Simulation summary

1. tetragonal P42/nmc HfO2, clamped to the polar phase's (101) plane at +2% biaxial strain, in its own lowest orientation: HSE06 on r2SCAN+rVV10 geometries (remark: the same calculation in r2SCAN+rVV10 missed its lab check; the tetragonal cell is distorted, and is tetragonal only on average) energy relative to the polar o-phase (Pca2_1) film 58.4 meV per formula unit
2. antipolar orthorhombic (Pbca) HfO2 with Mg on 3.12% of the cation sites and compensating vacancies on 1.56% of the O sites, clamped to the polar phase's (111) plane at +3% biaxial strain, in its own lowest orientation, one quasi-random Hf31MgO63 cell: GGA-PBEsol (remark: not checked against measurements) energy relative to the polar o-phase (Pca2_1) film 4.4 meV per formula unit
3. ZrO2 in the tetragonal P42/nmc phase with 6.25% cerium substitution on the cation sublattice, clamped to the polar phase's (111) plane at +3% biaxial strain, in its own lowest orientation, one quasi-random Zr30Ce2O64 cell: r2SCAN+rVV10 (remark: this method missed its lab check; the tetragonal cell is distorted, and is tetragonal only on average) energy relative to the polar o-phase (Pca2_1) film -3.6 meV per formula unit
4. antipolar orthorhombic (Pbca) HfO2 with Ca on 3.12% of the cation sites and compensating vacancies on 1.56% of the O sites, clamped to the polar phase's (111) plane at -1% biaxial strain, in its own lowest orientation, one quasi-random Hf31CaO63 cell: LDA (remark: not checked against measurements) energy relative to the polar o-phase (Pca2_1) film -19.5 meV per formula unit
5. calcium-doped ZrO2, monoclinic P21/c polymorph, 3.12% cation-site substitution, 1.56% of O sites vacant as compensation, clamped to the polar phase's (001) plane at -2% biaxial strain, in its own lowest orientation, one quasi-random Zr31CaO63 cell: r2SCAN+rVV10 (remark: not checked against measurements) energy relative to the polar o-phase (Pca2_1) film -17.9 meV per formula unit
6. m-ZrO2 (P21/c), clamped to the polar phase's (111) plane at +2% biaxial strain, in its own lowest orientation: HSE06 on r2SCAN+rVV10 geometries (remark: not checked against measurements) energy relative to the polar o-phase (Pca2_1) film -16.4 meV per formula unit
7. polar orthorhombic (Pca21) Hf0.5Zr0.5O2 with Ce on 6.25% of the cation sites, clamped to the polar phase's (111) plane at -2% biaxial strain, in its own lowest orientation, one quasi-random Hf15Zr15Ce2O64 cell: GGA-PBEsol (remark: not checked against measurements) energy relative to the polar o-phase (Pca2_1) film -0.3 meV per formula unit
8. Hf0.5Zr0.5O2:Ge (Pca2₁, Ge on 6.25% of cation sites), clamped to the polar phase's (001) plane at 0% biaxial strain, in its own lowest orientation, one quasi-random Hf15Zr15Ge2O64 cell: GGA-PBEsol (remark: not checked against measurements) energy relative to the polar o-phase (Pca2_1) film 0.0 meV per formula unit
9. antipolar o-Hf0.5Zr0.5O2 (Pbca) with 3.12% Mg cation substitution compensated by 1.56% vacancies on the O sublattice, clamped to the polar phase's (001) plane at -1% biaxial strain, in its own lowest orientation, one quasi-random Zr16Hf15MgO63 cell: r2SCAN+rVV10 (remark: not checked against measurements) energy relative to the polar o-phase (Pca2_1) film -18.5 meV per formula unit
10. HfO2 in the tetragonal P42/nmc phase with 6.25% titanium substitution on the cation sublattice, clamped to the polar phase's (111) plane at 0% biaxial strain, in its own lowest orientation, one quasi-random Hf30Ti2O64 cell: HSE06 on r2SCAN+rVV10 geometries (remark: the same calculation in r2SCAN+rVV10 missed its lab check) energy relative to the polar o-phase (Pca2_1) film 45.1 meV per formula unit
11. Hf0.5Zr0.5O2:Ti (Pca2₁, Ti on 6.25% of cation sites), clamped to the polar phase's (111) plane at -3% biaxial strain, in its own lowest orientation, one quasi-random Hf15Zr15Ti2O64 cell: LDA (remark: not checked against measurements) energy relative to the polar o-phase (Pca2_1) film -0.8 meV per formula unit
12. antipolar o-ZrO2 (Pbca) with 3.12% Sr cation substitution compensated by 1.56% vacancies on the O sublattice, clamped to the polar phase's (001) plane at -3% biaxial strain, in its own lowest orientation, one quasi-random Zr31SrO63 cell: r2SCAN+rVV10 (remark: not checked against measurements) energy relative to the polar o-phase (Pca2_1) film -84.5 meV per formula unit
13. monoclinic (P21/c) ZrO2 with Si on 6.25% of the cation sites, clamped to the polar phase's (001) plane at -2% biaxial strain, in its own lowest orientation, one quasi-random Zr30Si2O64 cell: LDA (remark: not checked against measurements; the monoclinic phase is strongly distorted) energy relative to the polar o-phase (Pca2_1) film -24.4 meV per formula unit
14. gadolinium-doped Hf0.5Zr0.5O2 in the polar Pca2_1 phase, Gd on 6.25% of cation sites with compensating V_O on 1.56% of O sites, clamped to the polar phase's (111) plane at -2% biaxial strain, in its own lowest orientation, one quasi-random Hf15Zr15Gd2O63 cell: r²SCAN (remark: not checked against measurements) energy relative to the polar o-phase (Pca2_1) film -0.5 meV per formula unit
15. m-Hf0.5Zr0.5O2 (P21/c), clamped to the polar phase's (001) plane at -3% biaxial strain, in its own lowest orientation, one quasi-random Hf16Zr16O64 cell: GGA-PBEsol (remark: not checked against measurements) energy relative to the polar o-phase (Pca2_1) film -47.7 meV per formula unit
16. Hf0.5Zr0.5O2:Si (Pca2₁, Si on 6.25% of cation sites), clamped to the polar phase's (001) plane at -2% biaxial strain, in its own lowest orientation, one quasi-random Hf15Zr15Si2O64 cell: r2SCAN+rVV10 (remark: not checked against measurements) energy relative to the polar o-phase (Pca2_1) film -8.9 meV per formula unit
17. Ti-substituted Pbca ZrO2 (antipolar orthorhombic), Ti/(all cations) = 6.25%, clamped to the polar phase's (001) plane at -1% biaxial strain, in its own lowest orientation, one quasi-random Zr30Ti2O64 cell: LDA (remark: not checked against measurements) energy relative to the polar o-phase (Pca2_1) film -16.1 meV per formula unit
18. scandium-doped ZrO2 in the polar Pca2_1 phase, Sc on 6.25% of cation sites with compensating V_O on 1.56% of O sites, clamped to the polar phase's (001) plane at 0% biaxial strain, in its own lowest orientation, one quasi-random Zr30Sc2O63 cell: r2SCAN+rVV10 (remark: not checked against measurements) energy relative to the polar o-phase (Pca2_1) film 0.0 meV per formula unit
19. antipolar o-HfO2 (Pbca) with 3.12% Ba cation substitution compensated by 1.56% vacancies on the O sublattice, clamped to the polar phase's (001) plane at +1% biaxial strain, in its own lowest orientation, one quasi-random Hf31BaO63 cell: r2SCAN+rVV10 (remark: not checked against measurements) energy relative to the polar o-phase (Pca2_1) film -24.8 meV per formula unit
20. antipolar o-ZrO2 (Pbca) with 3.12% Mg cation substitution compensated by 1.56% vacancies on the O sublattice, clamped to the polar phase's (111) plane at +3% biaxial strain, in its own lowest orientation, one quasi-random Zr31MgO63 cell: GGA-PBEsol (remark: not checked against measurements; the polar phase is strongly distorted) energy relative to the polar o-phase (Pca2_1) film 12.4 meV per formula unit
21. aluminum-doped ZrO2 in the polar Pca2_1 phase, Al on 6.25% of cation sites with compensating V_O on 1.56% of O sites, clamped to the polar phase's (111) plane at -1% biaxial strain, in its own lowest orientation, one quasi-random Zr30Al2O63 cell: LDA (remark: not checked against measurements; the polar phase is strongly distorted; the best-oriented polar phase is strongly distorted) energy relative to the polar o-phase (Pca2_1) film 0.0 meV per formula unit
22. antipolar o-ZrO2 (Pbca) with 6.25% Y cation substitution compensated by 1.56% vacancies on the O sublattice, clamped to the polar phase's (111) plane at -2% biaxial strain, in its own lowest orientation, one quasi-random Zr30Y2O63 cell: r²SCAN (remark: not checked against measurements) energy relative to the polar o-phase (Pca2_1) film -6.5 meV per formula unit
23. Ce-doped monoclinic HfO2 (P21/c) with 6.25% of cation sites substituted, clamped to the polar phase's (001) plane at +2% biaxial strain, in its own lowest orientation, one quasi-random Hf30Ce2O64 cell: GGA-PBEsol (remark: not checked against measurements) energy relative to the polar o-phase (Pca2_1) film -77.6 meV per formula unit
24. antipolar o-ZrO2 (Pbca) with 6.25% Gd cation substitution compensated by 1.56% vacancies on the O sublattice, clamped to the polar phase's (001) plane at +2% biaxial strain, in its own lowest orientation, one quasi-random Zr30Gd2O63 cell: r²SCAN (remark: not checked against measurements) energy relative to the polar o-phase (Pca2_1) film -11.6 meV per formula unit